Formula & Symmetry & Functional & Density of states within about 0.4 eV of the Fermi energy [states/eV per atom] \\
\hline
orthorhombic palladium nickel selenide Pd$_2$NiSe$_4$ & Imma & DFT (PBEsol) & 0.532 \\